First-principles data

crystal, symmetry, functional, remark, top optical phonon [cm-1]
rhombohedral RbLaSeS, "R3m, rhombohedral", r2SCAN+rVV10, without LO-TO splitting, 222